Q: What does G0W0@ωB97X-D3(BJ)//ωB97X-D3(BJ) give for gaseous AlF3(CO) (name: carbonyltrifluoroaluminium) (remark: not checked against measurements)?
A: The binding energy of occupied level 2 counted down from the HOMO, degenerate levels counted once is 15.2 eV, the binding energy of occupied level 3 counted down from the HOMO, degenerate levels counted once is 16.4 eV, the binding energy of occupied level 4 counted down from the HOMO, degenerate levels counted once is 17.0 eV, the binding energy of occupied level 5 counted down from the HOMO, degenerate levels counted once is 18.6 eV, the binding energy of occupied level 6 counted down from the HOMO, degenerate levels counted once is 19.1 eV and the binding energy of occupied level 7 counted down from the HOMO, degenerate levels counted once is 21.9 eV.

Task: estimate the PBEsol on HSE06 geometries result for the La–Ti complex (LaHf–TiHf) in HfSiO4 (I4_1/amd) (charge +1, spin 1, about C1 symmetry, nucleus: O with 1 Si at 1.64 Å and 1 Hf at 2.07 Å, with the most spin).
Answer: isotropic ¹⁷O HFCC -17.3 MHz, ¹⁷O dipolar hyperfine coupling T (A∥ = a_iso + 2T) -38.1 MHz, nuclear quadrupole coupling constant of ¹⁷O -6.73 MHz and N↑ − N↓ in the atom's Voronoi cell 0.475 electrons

Q: What does rev-vdW-DF2//r²SCAN+rVV10 give for the removal of one surface atom as ZrO2(g) on ZrN(100), initially unterminated, after 9.5 N/nm² were exchanged for 2 O each (cell area 0.84 nm²) (remark: not checked against measurements; a rebuilt layer, which a real surface needn't reach; an upper bound; the slab may be too thin)?
A: The E_removal (easiest site found, any ligands from the surface) is 8.47 eV.

Task: estimate the r²SCAN+rVV10 result for Cd on the Ge site (CdGe) in alpha-GeSe (Pnma).
Answer: no. of unpaired electrons for defect charge 0 0.0, no. of unpaired electrons for defect charge -1 1, no. of unpaired electrons for defect charge -2 0.0 and Cd local moment for q = -1 (PAW sphere) 0.12 Bohr magnetons

Task: estimate the PBEsol at r²SCAN's lattice result for the Al–H complex (Al_Zn–H_i) in zinc-blende ZnS (charge 0, C3v symmetry, local vibrational mode: the 2nd highest of 5, a bend or wag of H across its bond to Al, 2-fold degenerate).
Answer: harmonic mode frequency ω (64-site supercell, Brillouin zone sampled at one point) 853 cm-1

Task: estimate the RPBE//r²SCAN+rVV10 result for the etch step (*O)SiF3 + HCl(g) + H2O(g) → *OH + H2O(g) + SiClF3(g) (HCl breaking the last Si-O back bond, with H2O as the proton's relay; once the site has reacted with 2 HF) on hydroxylated α-cristobalite SiO2(101) (4.9 OH/nm², single silanols) (in-plane cell area of 1.63 nm²) (remark: r2SCAN+rVV10 missed its lab check on barriers; a higher saddle may lie on the way; the saddle covers only a later part of the step; the saddle covers only part of the step; the saddle may be that of another motion).
Answer: reverse barrier height measured from the adsorbed product state 1.09 eV

Task: estimate the r2SCAN result for an In atom (neighbours O at 2.07, 2.11, 2.22 and 2.32 Å; H at 1.97 Å; nearest metal In at 3.33 Å; 1.97 Å from the defect) at an O vacancy holding one H (charge -1; as H on metal; the missing O was bonded to 4 In; nearest metals In at 2.0 Å, In at 2.3 Å, In at 2.3 Å, In at 2.3 Å and In at 3.6 Å) in amorphous In-Ga oxide (In:Ga = 3:1) (remark: not checked against measurements; a learned potential made the glass; it may ionize in a larger cell; metals trap two of the electrons, and in HSE06 such forms are almost never as stable as charge +1; without the cell's charged background, about 0.2 eV higher per unit of positive charge; with the core hole its sign may differ).
Answer: In 1s binding energy shift without final-state effects, relative to the In average in the defect-free film 0.78 eV and In 1s binding energy shift without final-state effects, relative to the same atom in the absence of the defect 0.39 eV

Q: What does RPBE//rev-vdW-DF2 give for Al(CH3CH(CH2)CH3)2(acac) adsorbed on Al/Cu-terminated η2-CuAl(001) (axes b < c < a) (acac: acetylacetonate) (remark: the same calculation in rev-vdW-DF2 missed its lab check)?
A: The adsorption energy ΔE_ads (exothermic negative) is -0.16 eV and the ΔE_form (ref. Al(s), CH4(g), H2O(g), H2(g)) is 10.76 eV.

Task: estimate the r²SCAN on r²SCAN+rVV10 geometries result for a Si atom (bonded to 2 H and 2 N, and to 2 Cu of the surface) of intact adsorbed SiH2(NEt2)2 on pristine Cu(111) (coverage 0.67 × 10¹⁴ cm⁻²).
Answer: Si Bader charge (ground state) 2.52 e, net Bader charge of the core-ionized silicon atom, core-hole charge included 1.67 e and ΔN_Bader of the adsorbate (core-hole state minus ground state, overestimates charge transfer) 0.93

Q: What does r2SCAN give for As on Si's site next to Cl on C's site in 4H-SiC (P63mc) (4H polytype, charge 0, on the Si site with 4 C at 1.89 to 1.90 Å and the C site with 4 Si at 1.88 to 1.90 Å)?
A: The C Bader charge averaged over 2 atoms located 4.3 Å from the center of the defect is -2.75 e.

Q: What does HSE06+D3(BJ)//r²SCAN+rVV10 give for a supported 4-atom Bi cluster on hydroxylated m-HfO2(-111) bearing 2.3 terminal and 2.3 bridging OH groups per square nanometre (no reaction with the surface) (remark: the same calculation in r2SCAN+rVV10 missed its lab check; the flat form isn't level)?
A: The energy of the non-flat (heaped or upright) geometry referenced to the flat-lying geometry is -0.93 eV.

Q: What does HSE06 give for Rh on the Ga site (RhGa) in beta-Ga2O3 (C2/m) (oct. Ga site, charge state 0)?
A: The on-site spring constant k_min of rhodium in the most compliant direction is 32.5 eV/Å², the on-site force constant of Rh along the intermediate principal axis is 38.2 eV/Å² and the on-site IFC of Rh (stiffest axis) is 39.6 eV/Å².

Task: estimate the LDA on PBEsol geometries result for random vacancies on the Si sublattice of Co2Si (Pnma) (19% of Si sites or 6.2 defects per 100 total sites, initial magnetic moments parallel) (remark: any ferromagnetism of this host is weak, and may not be real; not fully relaxed).
Answer: mean absolute value of the on-site magnetic moments mi 0.32 Bohr magnetons and max. abs. site magnetic moment 1.45 Bohr magnetons

Task: estimate the LAK ΔSCF on r²SCAN geometries result for an In atom (with a share of the trapped electrons; neighbours O at 2.16, 2.33, 2.41 and 2.51 Å; nearest metal In at 2.86 Å; 2.0 Å from the defect) at an O vacancy holding one H (charge -1; as H on metal; the missing O was bonded to 3 In and 1 Zn; nearest metals In at 2.0 Å, In at 2.0 Å, Zn at 2.3 Å, In at 2.5 Å and In at 3.7 Å) in amorphous In-Ga-Zn-O (In:Ga:Zn = 5:1:3) (remark: not checked against measurements; a learned potential made the glass; it may ionize in a larger cell; metals trap two of the electrons, and in HSE06 such forms are almost never as stable as charge +1; without the cell's charged background, about 0.2 eV higher per unit of positive charge).
Answer: In 3d core-level binding energy shift relative to the In average in the defect-free film -0.35 eV

Task: estimate the RPBE//rev-vdW-DF2 result for the surface reaction CH2CHCH(CH2)O_ads → CH2CHCHCH2_ads + O_ads on single-crystal Ir(100) (remark: not checked against measurements).
Answer: reaction energy with each species adsorbed separately -0.67 eV

Q: What does PBEsol give for Mn substituting for Si at the B20 CoSi(001)/O-terminated α-quartz SiO2(0001) coincidence interface (areal solute density 1/1.54 nm⁻², commensurate 8:7 surface cells, θ = 0°, ε(SiO2) = 2.9%, 1.8%) (remark: the same calculation in r2SCAN missed its lab check; an idealized interface, with no sites tried inside the SiO2; the partner has distorted; the host has moments that may be an artifact; the interface was relaxed in a higher electronic state; the fracture surfaces are metastable; the conductor would break within itself first; the bare oxygen-rich face may have a lower form)?
A: The change in ideal work of separation per segregant atom, Rice-Wang thermodynamic model, segregant on the CoSi fracture surface (negative if embrittling) is -0.11 eV.

Task: estimate the r2SCAN result for the (10-14) surface of AlN (P63mc) (wurtzite structure, 18.1 Å slab, relaxed in the 1×1 cell, cut between atomic planes 0.38 Å apart, with Al outermost on both sides, on one of the slab's two faces, for the Al atom 0.14 Å below the outermost atom) (remark: the clean faces are a reconstruction, which may need heat to form; may depend on the slab's thickness).
Answer: outward displacement from the ideal bulk position -0.31 Å, in-plane shift Δr∥ from the bulk lattice site 0.21 Å, QTAIM atomic charge 2.37 e, shortest Al-N interatomic distance 1.744 Å and local magnetic moment 0.00 Bohr magnetons

Q: What does r²SCAN+rVV10//rev-vdW-DF2 give for Rh(acac)(cod) adsorbed on Rh(100) (acac: acetylacetonate, cod: 1,5-cyclooctadiene) (remark: the same calculation in rev-vdW-DF2 missed its lab check on binding energies; some starts fell apart, so it may be short-lived)?
A: The harmonic Gibbs free energy of adsorption at 10 Pa and 200 °C is -2.55 eV, the harmonic Gibbs free energy of adsorption at 10 Pa and 300 °C is -2.22 eV and the harmonic Gibbs free energy of adsorption at 10 Pa and 400 °C is -1.91 eV.

Task: estimate the r²SCAN on r²SCAN+rVV10 geometries result for a C atom (in a molecule with no bond to the surface; bonded to 3 H and Si; one of 3 alike) of intact adsorbed SiMe3(NMe2) on hydroxylated α-Al2O3(0001), with 15.3 bridging OH per nm² (coverage 0.73 per nm²).
Answer: C Bader charge (ground state) -0.75 e, net Bader charge of the core-ionized carbon atom, core-hole charge included -1.42 e, ΔN_Bader of the adsorbate (core-hole state minus ground state, overestimates charge transfer) 0.06 and difference between the highest and lowest initial-state C 1s shifts of like atoms 0.14 eV

Q: What does HSE06 give for the O–S complex (OP–SP) in zinc-blende GaP (F-43m) (charge +1, spin 1/2, about Cs symmetry, nucleus: P with 4 Ga at 2.36 Å, 5.98 Å from the atom with the most spin, mean of 2 alike) (remark: this charge is never the stable one; the isotropic part lacks core polarization)?
A: The ³¹P isotropic hyperfine interaction a_iso is 43.1 MHz and the anisotropic part of the ³¹P hyperfine tensor, (A∥ − a_iso)/2 is 5.45 MHz.

Q: What does HSE06 on r²SCAN geometries give for an O atom (bonded to 1 Ga and 3 Zn; 3.42 Å from the defect) at interstitial H (charge +1; as a hydroxyl; nearest metals Zn at 2.3 Å, Zn at 2.5 Å, Ga at 2.6 Å, Zn at 2.8 Å and Zn at 2.9 Å) in amorphous Ga-Zn oxide (Ga:Zn = 1:2) (remark: such values missed their lab check; a learned potential made the glass)?
A: The ¹⁷O C_Q is -2.97 MHz.

Q: What does transition-state theory on PBEsol with r²SCAN+rVV10's prefactor give for a single Ag adatom at a square-microfacet (A-type) step on the Al(111) surface (remark: the same calculation in r2SCAN+rVV10 missed its lab check on barriers)?
A: The Γ_hop per path for step descent at 25 °C is 6.6e+08 s⁻¹, the Γ_hop per path for step descent at 100 °C is 3.1e+09 s⁻¹, the Γ_hop per path for step descent at 250 °C is 1.9e+10 s⁻¹ and the Γ_hop per path for step descent at 400 °C is 5e+10 s⁻¹.

Task: estimate the r2SCAN result for an O atom (bonded to 1 In, 1 Ga and 2 Zn at 1.94 to 2.15 Å) in amorphous In-Ga-Zn oxide (In:Ga:Zn = 2:1:2) (defect-free, quenched sample 7) (remark: such values missed their lab check; a learned potential made the glass).
Answer: ¹⁷O C_Q 3.25 MHz and electric-field-gradient (EFG) asymmetry η 0.46

Q: What does PBEsol on HSE06 geometries give for interstitial H (charge -1; 4.8 Å into the Al0.25Ga0.75As from the interface; nearest its centre are H at 0.0 Å, Al at 1.7 Å and Ga at 2.5 Å) in a stack of coherent epitaxial film of Al0.25Ga0.75As on the (001) surface of GaAs (remark: atoms' shifts narrowly missed their lab check; one small model of the interface; the alloy is an ordered stand-in)?
A: The defect-induced initial-state Ga 2p binding-energy shift averaged over 4 atoms 4.6 Å from the defect center is -0.20 eV and the initial-state contribution to the defect-induced Ga 2p binding-energy shift of an atom 4.7 Å from the defect's center is -0.18 eV.

Q: What does HSE06 give for the Si–Si complex (SiY–SiY) in cubic Y2O3 (Ia-3) (charge +1, spin 1/2, on the Y site with 6 O at a mean 2.28 Å and the Y site with 6 O at a mean 2.28 Å, about C1 symmetry, nucleus: O with 4 Y at 2.24 to 2.29 Å, 4.23 Å from the atom with the most spin) (remark: this charge is never the stable one)?
A: The isotropic ¹⁷O HFCC is -15.7 MHz, the ¹⁷O dipolar hyperfine coupling T (A∥ = a_iso + 2T) is -3.21 MHz, the nuclear quadrupole coupling constant of ¹⁷O is -1.06 MHz, the EFG asymmetry (Vxx − Vyy)/Vzz is 0.19, the N↑ − N↓ in the atom's Voronoi cell is 0.061 electrons and the s-projected spin magnetization within the atom's PAW sphere is 0.002 electrons.

Task: estimate the HISS result for an O antisite on the N site (ON) in sinoite (Si2N2O) (overall spin moment 1 μB when the defect charge is -2, 0 μB when it is -3) (remark: one charge is never the lowest (negative U); such values missed their lab check).
Answer: E_abs for electron photoemission to the conduction band from q = -3 (vertical) 2.71 eV and classical (Franck-Condon) emission energy for radiative hole capture at charge -3 4.72 eV

Q: What does rev-vdW-DF2 on r²SCAN+rVV10 geometries give for one Ne atom in glassy Ta2O5 (at one cell's bottleneck, in a ring of 5 Ta and 5 O atoms, centred 1.82 Å from the nearest atom of the undisturbed glass, closest contact Ne to O 2.48 Å) (remark: not checked against measurements; a learned potential made the glass; the top is approximate, as no saddle converged)?
A: The energy barrier for permeation from the gas phase to the highest saddle point on the most favourable path through the glass is 0.62 eV and the migration barrier from the lowest-energy site to the highest saddle point on the most favorable path through the glass is 0.66 eV.

Task: estimate the r2SCAN result for GaP (F-43m) with C on 1.56% of the P sites (3.9×10²⁰ cm⁻³) (periodic array of neutral dopants, at the undoped r2SCAN lattice, no spin-orbit coupling) (remark: the same calculation in HSE06 missed its lab check).
Answer: computed change in Eg with doping (host-like valence edge to host-like conduction edge) 0.000 eV

Task: estimate the spin-polarized r²SCAN+rVV10 on geometries relaxed without spin result for a shorted capacitor of wurtzite AlN (0001) between Ti-ended TiN(111) electrodes (8 cation planes thick, rock-salt TiN strained to fit the film, abrupt single-domain model, with 1/3 N added for each outermost cation at its top interface, polarized away from the top interface) (remark: not checked against measurements; includes any change in the interface's reconstruction).
Answer: uncorrected E_form relative to the stoichiometric interface, with the nitrogen chemical potential set by N2 at 0 K 0.31 eV per N added

Task: estimate the RPBE//r²SCAN+rVV10 result for the reaction Y* + F* + CH4(g) → Y(CH3)* + HF(g) at the added Y atom (originally bonded to 6 F) on YF3(010) with a single YF3 unit added (cell area 1.66 nm²) (remark: not checked against measurements).
Answer: energy change on ligand uptake 2.70 eV

Task: estimate the G0W0@ωB97X-D3(BJ)//ωB97X-D3(BJ) result for gaseous BEt2Cl (name: chlorodiethylborane).
Answer: binding energy of occupied level 7 counted down from the HOMO, degenerate levels counted once 13.3 eV, binding energy of occupied level 8 counted down from the HOMO, degenerate levels counted once 14.6 eV, binding energy of occupied level 9 counted down from the HOMO, degenerate levels counted once 15.2 eV, binding energy of occupied level 10 counted down from the HOMO, degenerate levels counted once 15.7 eV and binding energy of occupied level 11 counted down from the HOMO, degenerate levels counted once 16.2 eV

Task: estimate the r²SCAN+rVV10 result for a free-standing (001) slab of monoclinic (P21/c) Hf0.5Zr0.5O2 with 6 cation layers (Hf and Zr on alternating planes, 2×1 lateral cell, bare faces, 1 Ba_Hf + 1 V_O in each 53 Å² cell, dopants at the film centre) (remark: not checked against measurements).
Answer: mean effective co-ordination number of barium 6.9, average nearest-neighbor bond length of Ba 2.577 Å, average Bader charge on the barium atoms 1.55 e, separation of the closest Ba–V_O pair 2.40 Å and mean change of the bond vectors well away from the dopants 0.14 Å